Simulation summary

Crystal; System; Method; Separation of the outermost nuclei along the surface normal [Å]; Mean outward relaxation of the nearest neighbours around the defect [Å]; Largest displacement magnitude among host-lattice atoms [Å]
As4S3Se3; neutral As-on-S antisite (site 2 of 3) in a sheet, 30-atom cell; PBE; 5.783; -0.055; 0.128